DFT results

Rh(C2H4)2(acac) adsorbed on Rh(111) precovered with 5.7 NH per nm², 1.57 nm² cell, acac: acetylacetonate by rev-vdW-DF2 => length of the longest Rh-C bond within the adsorbed species 2.13 Å, longest C–C bond in the adsorbed species 1.50 Å, d(Rh–O) in the adsorbate 2.04 Å, d(C–O) in the adsorbate 1.29 Å